bare α-Al2O3(0001), etch step (*F)2(*O)3AlF → the surface without it + AlF3(g) (AlF3 leaving; once the site has reacted with 3 HF), 1.37 nm² cell by ωB97M-V//r²SCAN+rVV10 (remark: not checked against measurements; it's only for a move to another site; other bonds change too; the saddle may be that of another motion) -> reverse barrier (from the adsorbed products) 2.55 eV, overall barrier (largest rise from any state to a later one, desorption included) 5.97 eV
InGaZnO₄ with an amorphous structure, O atom (bonded to 2 In and 1 Ga; 3.14 Å from the defect) at an O vacancy holding two H (charge 0; as two H on metals; the missing O was bonded to 1 In, 1 Ga and 1 Zn; nearest metals Ga at 1.9 Å, Zn at 2.3 Å, In at 2.5 Å, Ga at 2.8 Å and Ga at 3.1 Å) by LAK on r²SCAN geometries (remark: such values missed their lab check; a learned potential made the glass; includes a lasting rearrangement of the glass) -> quadrupole coupling C_Q of ¹⁷O 5.39 MHz
CH/Rh(111), surface cell area 1.01 nm² by optB88-vdW//rev-vdW-DF2 -> mean formation energy per adsorbate (13.9 per nm², against CH4(g) and H2(g)) 1.26 eV, mean formation energy per adsorbate (15.9 per nm², against CH4(g) and H2(g)) 1.43 eV
gaseous Re(NMe2), name: (dimethylamido)rhenium by ωB97M-V//ωB97X-D3(BJ) -> Re 6s share of the orbital emptied by vertical ionization 78 %, Re 5d share of the orbital emptied by vertical ionization 19 %, root-mean-square radius of the orbital emptied by vertical ionization 1.8 Å
(001)-oriented SrTiO₃/BaZrO₃ perovskite superlattice, 2/2 cation-layer stacking, stress-free by LDA (remark: not checked against measurements) -> energy relative to 0.5 perovskite SrTiO3 + 0.5 perovskite BaZrO3 137.5 meV per formula unit
Sc-doped β-Ga₂O₃ (C2/m, 1.67% of Ga sites substituted, 6.3×10²⁰ cm⁻³), neutral dopants periodically arranged on sites with 6-fold oxygen coordination, undoped lattice constants from r2SCAN, SOC omitted by TASK on r²SCAN geometries (remark: the same calculation in HSE06 missed its lab check) -> theoretical change in the band gap on doping (between the host-like band edges) 0.065 eV
rutile TiO2, (110) film clamped to the lattice of SnO2, space group Ima2 by DD-PBE0 on r²SCAN+rVV10 geometries (remark: not checked against measurements) -> theoretical band gap 3.40 eV
clean Mo(110), methoxo(methyl)bis(methylcyclopentadienyl)hafnium adsorbed, 1.12 nm² supercell by rev-vdW-DF2//r²SCAN+rVV10 (remark: this method missed its lab check on desorption; crowded by its periodic images; the adsorbed molecule has a nearly broken bond) -> molecular adsorption energy (negative if bound) -2.42 eV